beta-mercuric iodate by an optimally tuned hybrid (PBE-based) → tuned fraction of short-range exact exchange 24.1 %, Wannier function spread (tuning orbital) 0.93 Å²
LiBSe2 (I-42d) by an optimally tuned hybrid (PBE-based) → tuned fraction of short-range exact exchange 34.4 %, Wannier function spread (tuning orbital) 2.16 Å²
BaAu2O2 (I41/amd) by an optimally tuned hybrid (PBE-based) → tuned fraction of short-range exact exchange 31.6 %, Wannier function spread (tuning orbital) 1.18 Å²
Li2Cd3Cl8 (C2/m) by an optimally tuned hybrid (PBE-based) → tuned fraction of short-range exact exchange 45.1 %, Wannier function spread (tuning orbital) 1.39 Å²
K2MgSiTe4 (I-42m) by an optimally tuned hybrid (PBE-based) → tuned fraction of short-range exact exchange 37.7 %, Wannier function spread (tuning orbital) 2.91 Å²
cubic Y2O3 (Ia-3) by an optimally tuned hybrid (PBE-based) → tuned fraction of short-range exact exchange 27.1 %, Wannier function spread (tuning orbital) 1.20 Å²
ordered BeTe0.8S0.2 (P21) by an optimally tuned hybrid (PBE-based) → tuned fraction of short-range exact exchange 37.0 %, Wannier function spread (tuning orbital) 2.90 Å²
ZnBeTe2 (P-4m2) by an optimally tuned hybrid (PBE-based) → tuned fraction of short-range exact exchange 34.4 %, Wannier function spread (tuning orbital) 3.24 Å²
NaW2SbO8 (P1) by an optimally tuned hybrid (PBE-based) → tuned fraction of short-range exact exchange 23.2 %, Wannier function spread (tuning orbital) 1.11 Å²
AgGa2AsP4 (I-42m) by an optimally tuned hybrid (PBE-based) → tuned fraction of short-range exact exchange 18.7 %, Wannier function spread (tuning orbital) 2.32 Å²
Ca10Se3F16 (Pmm2) by an optimally tuned hybrid (PBE-based) → tuned fraction of short-range exact exchange 32.7 %, Wannier function spread (tuning orbital) 2.65 Å²
BeGeAs2 (Pmc21) by an optimally tuned hybrid (PBE-based) → tuned fraction of short-range exact exchange 24.7 %, Wannier function spread (tuning orbital) 3.52 Å²